Relaxed structures from a DFT study of Co on Si's site at the Lomer edge dislocation in Si (Fd-3m)

They can include metastable forms and reference structures, such as a clean host or a free molecule. Learned potentials proposed many of the starting structures, and made any amorphous part.

The defect in the dipole's cell (CoSi559, charge -2, net moment 1 μB), relaxed in r2SCAN:
560
Lattice="19.118 -19.3038 -1.9265 19.1181 19.3038 1.9234 0 0 15.3992" pbc="T T T"
Si 19.193 -17.248 -0.001
Si 21.213 -15.868 -0.003
Si 17.379 -15.844 -0.004
Si 15.887 -11.685 -0.001
Si 19.626 -11.742 -0.002
Si 23.473 -11.734 -0.003
Si 12.089 -11.608 0.024
Si 25.453 -10.368 -0.003
Si 14.022 -10.328 0.014
Si 17.779 -10.322 -0.001
Si 21.554 -10.348 -0.004
Si 8.278 -6.474 0.001
Si 12.121 -6.472 0
Si 15.832 -6.312 0.001
Si 19.54 -6.197 -0.003
Si 23.401 -6.167 -0.004
Si 27.348 -6.035 -0.003
Si 31.267 -6.031 -0.001
Si 10.199 -5.239 0
Si 6.494 -5.025 0
Si 13.904 -5.021 0
Si 17.588 -4.818 -0.002
Si 21.403 -4.804 -0.003
Si 25.292 -4.736 -0.002
Si 33.329 -4.733 0.001
Si 29.307 -4.567 -0.001
Si 9.012 -1.243 -0.001
Si 11.396 -1.239 0.001
Si 5.414 -0.765 0.001
Si 14.992 -0.764 -0.002
Si 1.54 -0.709 0.001
Si 18.851 -0.715 -0.002
Si 22.712 -0.679 -0.004
Si 35.9 -0.666 -0.003
Si 26.654 -0.531 0.003
Si 31.95 -0.524 0.005
Si 18.846 -18.594 1.923
Si 17.553 -14.489 1.923
Si 21.387 -14.497 1.922
Si 19.516 -13.111 1.922
Si 23.394 -13.137 1.921
Si 15.794 -12.993 1.924
Si 10.196 -9.02 1.924
Si 14.044 -9.023 1.924
Si 17.785 -8.985 1.923
Si 21.557 -8.956 1.921
Si 25.452 -8.932 1.921
Si 29.31 -8.923 1.922
Si 8.266 -7.753 1.925
Si 12.125 -7.751 1.924
Si 15.89 -7.631 1.924
Si 19.634 -7.565 1.921
Si 23.476 -7.569 1.921
Si 27.378 -7.48 1.922
Si 10.202 -3.991 1.925
Si 6.589 -3.721 1.924
Si 13.816 -3.717 1.924
Si 17.4 -3.46 1.921
Si 21.219 -3.434 1.921
Si 25.162 -3.335 1.921
Si 33.453 -3.331 1.925
Si 29.303 -3.1 1.923
Si 8.512 -2.477 1.924
Si 11.891 -2.476 1.925
Si 4.989 -2.1 1.925
Si 15.419 -2.098 1.923
Si 19.212 -2.056 1.923
Si 23.064 -2.025 1.922
Si 35.564 -2.018 1.923
Si 27.055 -1.882 1.925
Si 31.556 -1.879 1.926
Si 7.946 1.896 1.924
Si 12.453 1.898 1.925
Si 3.939 2.022 1.925
Si 16.444 2.029 1.925
Si 20.297 2.057 1.924
Si 24.095 2.098 1.92
Si 34.508 2.101 1.919
Si 27.644 2.533 1.93
Si 30.961 2.538 1.933
Si 10.203 3.112 1.925
Si 6.048 3.342 1.923
Si 14.348 3.346 1.927
Si 18.29 3.436 1.926
Si 22.112 3.457 1.924
Si 25.692 3.723 1.92
Si 32.913 3.728 1.921
Si 29.3 4.126 1.905
Si 8.259 7.485 1.924
Si 12.128 7.486 1.925
Si 16.031 7.573 1.927
Si 19.875 7.563 1.927
Si 23.614 7.617 1.924
Si 27.414 7.693 1.948
Si 10.196 8.93 1.925
Si 14.055 8.937 1.926
Si 17.951 8.957 1.927
Si 21.724 8.981 1.925
Si 25.481 8.972 1.939
Si 29.31 9.004 1.921
Si 23.686 12.988 1.926
Si 16.104 13.142 1.927
Si 19.974 13.109 1.925
Si 18.109 14.499 1.925
Si 21.93 14.482 1.925
Si 19.194 -17.249 3.848
Si 21.213 -15.868 3.847
Si 17.38 -15.844 3.849
Si 15.887 -11.684 3.848
Si 19.626 -11.742 3.846
Si 23.473 -11.734 3.846
Si 12.09 -11.608 3.824
Si 25.453 -10.368 3.846
Si 14.022 -10.328 3.834
Si 17.779 -10.322 3.847
Si 21.554 -10.349 3.845
Si 8.278 -6.474 3.848
Si 12.121 -6.473 3.848
Si 15.832 -6.312 3.846
Si 19.54 -6.197 3.845
Si 23.401 -6.167 3.845
Si 27.348 -6.035 3.846
Si 31.267 -6.031 3.848
Si 10.199 -5.239 3.849
Si 6.494 -5.025 3.848
Si 13.904 -5.021 3.849
Si 17.588 -4.818 3.845
Si 21.403 -4.804 3.845
Si 25.292 -4.736 3.845
Si 33.329 -4.733 3.848
Si 29.307 -4.565 3.847
Si 9.012 -1.243 3.849
Si 5.413 -0.766 3.85
Si 14.993 -0.764 3.848
Si 1.539 -0.709 3.85
Si 18.851 -0.715 3.847
Si 22.716 -0.676 3.846
Si 35.897 -0.662 3.847
Si 26.66 -0.524 3.847
Si 31.945 -0.517 3.848
Si 7.551 0.544 3.849
Si 12.855 0.551 3.85
Si 3.605 0.667 3.849
Si 20.656 0.715 3.849
Si 24.517 0.77 3.848
Si 34.088 0.772 3.847
Si 28.114 1.277 3.845
Si 30.49 1.282 3.848
Si 10.198 4.575 3.849
Si 6.172 4.741 3.848
Si 25.641 5.015 3.847
Si 32.973 5.02 3.847
Co 29.31 5.099 3.848
Si 8.236 6.038 3.849
Si 23.702 6.307 3.848
Si 27.542 6.346 3.847
Si 31.074 6.352 3.848
Si 21.723 10.318 3.849
Si 25.466 10.278 3.848
Si 19.877 11.74 3.85
Si 23.62 11.669 3.848
Si 22.119 15.841 3.849
Si 20.309 17.249 3.849
Si 11.396 -1.239 3.85
Si 16.793 0.68 3.85
Si 14.219 4.743 3.851
Si 18.114 4.805 3.851
Si 21.941 4.81 3.85
Si 12.16 6.042 3.851
Si 16.113 6.172 3.852
Si 19.983 6.194 3.851
Si 17.95 10.349 3.851
Si 14.051 10.373 3.851
Si 16.031 11.738 3.851
Si 12.128 11.826 3.85
Si 18.288 15.87 3.85
Si 27.414 7.693 5.747
Si 18.848 -18.595 5.773
Si 17.579 -14.486 5.773
Si 21.397 -14.497 5.772
Si 19.532 -13.108 5.772
Si 23.401 -13.137 5.771
Si 15.824 -12.994 5.775
Si 10.196 -9.015 5.772
Si 14.039 -9.028 5.759
Si 17.785 -8.984 5.771
Si 21.557 -8.956 5.769
Si 25.452 -8.932 5.77
Si 29.31 -8.923 5.772
Si 8.264 -7.751 5.773
Si 12.127 -7.749 5.772
Si 15.887 -7.635 5.765
Si 19.633 -7.565 5.77
Si 23.476 -7.569 5.769
Si 27.378 -7.48 5.771
Si 10.202 -3.992 5.773
Si 6.588 -3.721 5.773
Si 13.817 -3.717 5.773
Si 17.401 -3.46 5.769
Si 21.22 -3.434 5.769
Si 25.162 -3.335 5.767
Si 33.453 -3.331 5.771
Si 29.303 -3.1 5.771
Si 8.512 -2.478 5.773
Si 11.891 -2.476 5.775
Si 4.988 -2.1 5.774
Si 15.42 -2.098 5.772
Si 19.213 -2.056 5.772
Si 23.064 -2.025 5.77
Si 35.564 -2.018 5.771
Si 27.055 -1.882 5.768
Si 31.556 -1.879 5.769
Si 7.946 1.895 5.774
Si 12.453 1.898 5.775
Si 3.939 2.022 5.774
Si 16.444 2.028 5.774
Si 20.296 2.056 5.773
Si 24.095 2.098 5.777
Si 34.508 2.101 5.775
Si 27.645 2.534 5.761
Si 30.962 2.537 5.763
Si 10.203 3.112 5.774
Si 6.048 3.341 5.773
Si 14.348 3.345 5.777
Si 18.29 3.436 5.776
Si 22.112 3.456 5.777
Si 25.692 3.723 5.774
Si 32.914 3.728 5.774
Si 29.303 4.126 5.791
Si 8.259 7.484 5.773
Si 12.128 7.486 5.775
Si 16.031 7.572 5.776
Si 19.876 7.562 5.774
Si 23.615 7.616 5.772
Si 10.196 8.929 5.774
Si 14.055 8.937 5.775
Si 17.952 8.957 5.775
Si 21.724 8.98 5.773
Si 25.481 8.972 5.757
Si 29.31 9.004 5.774
Si 23.686 12.988 5.771
Si 16.104 13.142 5.775
Si 19.974 13.109 5.774
Si 18.109 14.498 5.774
Si 21.93 14.482 5.773
Si 19.2 -17.25 7.698
Si 21.218 -15.868 7.697
Si 17.389 -15.843 7.698
Si 15.896 -11.679 7.699
Si 19.633 -11.739 7.697
Si 23.476 -11.734 7.696
Si 12.13 -11.547 7.704
Si 25.455 -10.367 7.696
Si 10.192 -10.291 7.7
Si 14.054 -10.288 7.7
Si 17.787 -10.319 7.698
Si 21.559 -10.346 7.695
Si 8.276 -6.473 7.697
Si 12.122 -6.471 7.697
Si 15.831 -6.313 7.691
Si 19.541 -6.197 7.694
Si 23.401 -6.167 7.693
Si 27.348 -6.035 7.695
Si 31.267 -6.032 7.697
Si 10.199 -5.24 7.698
Si 6.493 -5.024 7.698
Si 13.905 -5.021 7.698
Si 17.588 -4.819 7.692
Si 21.403 -4.804 7.694
Si 25.292 -4.736 7.692
Si 33.329 -4.734 7.695
Si 29.307 -4.567 7.695
Si 9.012 -1.245 7.699
Si 11.396 -1.24 7.7
Si 5.414 -0.767 7.699
Si 14.992 -0.765 7.697
Si 1.541 -0.711 7.7
Si 18.849 -0.717 7.697
Si 22.712 -0.68 7.696
Si 35.9 -0.666 7.698
Si 26.654 -0.531 7.689
Si 31.95 -0.525 7.691
Si 7.552 0.543 7.699
Si 12.855 0.55 7.7
Si 3.606 0.667 7.699
Si 16.792 0.68 7.7
Si 20.653 0.714 7.699
Si 24.512 0.765 7.7
Si 34.093 0.767 7.697
Si 28.112 1.267 7.682
Si 30.493 1.272 7.683
Si 10.198 4.575 7.699
Si 6.176 4.741 7.698
Si 14.215 4.743 7.701
Si 18.102 4.805 7.7
Si 21.915 4.813 7.701
Si 25.601 5.024 7.7
Si 33.012 5.027 7.7
Si 8.238 6.038 7.699
Si 12.158 6.042 7.7
Si 16.106 6.172 7.701
Si 19.965 6.197 7.701
Si 23.67 6.306 7.7
Si 27.383 6.475 7.708
Si 31.229 6.477 7.707
Si 17.95 10.349 7.7
Si 21.724 10.318 7.697
Si 25.471 10.272 7.683
Si 14.051 10.373 7.699
Si 16.031 11.738 7.699
Si 19.877 11.74 7.698
Si 23.623 11.666 7.689
Si 12.128 11.826 7.699
Si 22.119 15.842 7.697
Si 18.288 15.87 7.698
Si 20.308 17.249 7.697
Si 29.307 5.251 7.767
Si 18.85 -18.596 9.622
Si 17.581 -14.486 9.622
Si 21.399 -14.496 9.622
Si 19.534 -13.107 9.622
Si 23.402 -13.136 9.621
Si 15.826 -12.993 9.623
Si 10.196 -9.008 9.624
Si 14.057 -9.002 9.623
Si 17.79 -8.981 9.622
Si 21.56 -8.954 9.62
Si 25.453 -8.931 9.621
Si 29.31 -8.922 9.622
Si 8.262 -7.746 9.624
Si 12.129 -7.744 9.624
Si 15.901 -7.617 9.623
Si 19.637 -7.563 9.62
Si 23.479 -7.566 9.62
Si 27.379 -7.478 9.621
Si 10.202 -3.994 9.624
Si 6.588 -3.723 9.624
Si 13.817 -3.719 9.624
Si 17.398 -3.466 9.621
Si 21.218 -3.436 9.62
Si 25.161 -3.337 9.615
Si 33.454 -3.334 9.619
Si 29.303 -3.103 9.62
Si 8.512 -2.479 9.623
Si 11.891 -2.478 9.625
Si 4.989 -2.101 9.624
Si 15.42 -2.099 9.623
Si 19.21 -2.06 9.622
Si 23.063 -2.027 9.621
Si 35.566 -2.02 9.622
Si 27.056 -1.886 9.616
Si 31.557 -1.884 9.617
Si 7.947 1.895 9.624
Si 12.452 1.897 9.624
Si 3.942 2.021 9.624
Si 16.441 2.028 9.625
Si 20.29 2.055 9.623
Si 24.084 2.099 9.624
Si 34.519 2.101 9.622
Si 27.61 2.475 9.623
Si 30.998 2.477 9.625
Si 10.203 3.111 9.624
Si 6.05 3.341 9.623
Si 14.346 3.345 9.627
Si 18.285 3.436 9.626
Si 22.102 3.457 9.626
Si 25.686 3.718 9.623
Si 32.92 3.723 9.623
Si 8.26 7.485 9.623
Si 12.127 7.486 9.625
Si 16.028 7.573 9.626
Si 19.868 7.565 9.625
Si 23.605 7.622 9.623
Si 27.372 7.755 9.628
Si 10.196 8.93 9.624
Si 14.053 8.938 9.625
Si 17.946 8.959 9.626
Si 21.716 8.984 9.624
Si 25.448 9.013 9.624
Si 23.687 12.987 9.615
Si 16.104 13.142 9.623
Si 19.974 13.108 9.623
Si 18.109 14.498 9.623
Si 21.931 14.481 9.619
Si 29.303 3.981 9.655
Si 19.2 -17.251 11.547
Si 21.218 -15.868 11.546
Si 17.389 -15.844 11.546
Si 15.896 -11.679 11.547
Si 19.633 -11.739 11.547
Si 23.476 -11.733 11.546
Si 12.13 -11.548 11.543
Si 25.455 -10.367 11.546
Si 10.192 -10.291 11.547
Si 14.054 -10.289 11.547
Si 17.787 -10.319 11.547
Si 21.558 -10.346 11.545
Si 19.541 -6.198 11.546
Si 23.402 -6.165 11.545
Si 27.348 -6.035 11.546
Si 31.267 -6.031 11.548
Si 21.403 -4.804 11.546
Si 25.294 -4.733 11.545
Si 33.327 -4.73 11.548
Si 29.307 -4.566 11.547
Si 9.012 -1.245 11.548
Si 11.396 -1.241 11.55
Si 5.414 -0.767 11.55
Si 14.992 -0.766 11.547
Si 1.543 -0.712 11.549
Si 18.848 -0.718 11.547
Si 22.711 -0.68 11.545
Si 35.901 -0.666 11.547
Si 26.648 -0.551 11.546
Si 31.957 -0.544 11.547
Si 7.552 0.543 11.549
Si 12.855 0.55 11.549
Si 3.607 0.667 11.549
Si 20.652 0.713 11.548
Si 24.512 0.765 11.548
Si 34.093 0.767 11.546
Si 28.108 1.235 11.545
Si 30.495 1.239 11.547
Si 10.198 4.575 11.549
Si 6.176 4.741 11.548
Si 21.912 4.814 11.55
Si 25.597 5.021 11.547
Si 33.016 5.025 11.547
Si 29.307 5.251 11.547
Si 8.238 6.039 11.548
Si 23.668 6.307 11.548
Si 27.38 6.473 11.547
Si 31.233 6.475 11.547
Si 21.719 10.321 11.548
Si 25.452 10.3 11.548
Si 14.05 10.374 11.55
Si 19.873 11.742 11.549
Si 23.608 11.684 11.548
Si 12.127 11.827 11.549
Si 22.122 15.836 11.548
Si 18.29 15.868 11.549
Si 20.311 17.245 11.548
Si 8.276 -6.473 11.551
Si 12.122 -6.471 11.55
Si 15.831 -6.313 11.555
Si 10.199 -5.24 11.551
Si 6.493 -5.024 11.55
Si 13.905 -5.021 11.55
Si 17.588 -4.819 11.55
Si 16.792 0.68 11.55
Si 14.214 4.743 11.551
Si 18.1 4.805 11.55
Si 12.158 6.043 11.55
Si 16.104 6.173 11.551
Si 19.963 6.198 11.551
Si 17.946 10.351 11.551
Si 16.029 11.74 11.55
Si 29.303 3.981 13.439
Si 18.847 -18.593 13.473
Si 17.578 -14.486 13.471
Si 21.397 -14.497 13.472
Si 19.532 -13.108 13.471
Si 23.401 -13.136 13.471
Si 15.824 -12.994 13.47
Si 10.196 -9.014 13.475
Si 14.039 -9.028 13.488
Si 17.785 -8.985 13.474
Si 21.557 -8.955 13.471
Si 25.452 -8.931 13.471
Si 29.31 -8.923 13.472
Si 8.264 -7.751 13.476
Si 12.127 -7.749 13.475
Si 15.887 -7.635 13.481
Si 19.634 -7.565 13.472
Si 23.477 -7.567 13.47
Si 27.378 -7.479 13.472
Si 10.202 -3.991 13.475
Si 6.588 -3.721 13.475
Si 13.817 -3.717 13.475
Si 17.4 -3.46 13.473
Si 21.219 -3.435 13.47
Si 25.161 -3.337 13.473
Si 33.454 -3.333 13.477
Si 29.303 -3.103 13.473
Si 8.512 -2.477 13.474
Si 11.891 -2.476 13.475
Si 4.989 -2.1 13.475
Si 15.419 -2.098 13.473
Si 19.212 -2.056 13.473
Si 23.063 -2.026 13.471
Si 35.565 -2.019 13.473
Si 27.056 -1.886 13.477
Si 31.556 -1.884 13.478
Si 7.947 1.895 13.473
Si 12.452 1.897 13.474
Si 3.942 2.021 13.474
Si 16.441 2.028 13.474
Si 20.29 2.055 13.472
Si 24.084 2.099 13.472
Si 34.519 2.101 13.471
Si 27.609 2.475 13.468
Si 30.998 2.477 13.47
Si 10.203 3.111 13.474
Si 6.05 3.342 13.473
Si 14.346 3.345 13.476
Si 18.285 3.436 13.476
Si 22.102 3.458 13.474
Si 25.686 3.719 13.471
Si 32.92 3.723 13.471
Si 8.26 7.485 13.473
Si 12.127 7.486 13.475
Si 16.028 7.573 13.476
Si 19.868 7.566 13.475
Si 23.605 7.622 13.472
Si 27.372 7.755 13.467
Si 10.196 8.93 13.474
Si 14.053 8.938 13.475
Si 17.946 8.96 13.476
Si 21.716 8.984 13.473
Si 25.448 9.013 13.471
Si 23.686 12.987 13.48
Si 16.102 13.144 13.476
Si 19.974 13.108 13.475
Si 18.109 14.498 13.475
Si 21.931 14.481 13.477
Si 29.307 5.25 15.328
Si 7.551 0.545 15.399
Si 12.855 0.551 15.4
Si 3.605 0.668 15.399
Si 16.793 0.681 15.4
Si 20.654 0.715 15.398
Si 24.512 0.766 15.397
Si 34.092 0.768 15.395
Si 28.112 1.267 15.408
Si 30.492 1.272 15.412
Si 10.198 4.575 15.399
Si 6.176 4.741 15.398
Si 14.215 4.743 15.401
Si 18.102 4.805 15.4
Si 21.914 4.814 15.399
Si 25.601 5.024 15.394
Si 33.012 5.027 15.394
Si 8.238 6.039 15.398
Si 12.158 6.042 15.4
Si 16.106 6.173 15.401
Si 19.965 6.197 15.4
Si 23.67 6.306 15.395
Si 27.383 6.475 15.387
Si 31.229 6.477 15.387
Si 21.723 10.318 15.4
Si 25.47 10.273 15.412
Si 14.051 10.374 15.4
Si 17.949 10.35 15.401
Si 16.031 11.739 15.401
Si 19.877 11.74 15.4
Si 23.623 11.666 15.406
Si 12.128 11.827 15.4
Si 22.119 15.842 15.4
Si 18.289 15.869 15.4
Si 20.309 17.249 15.399
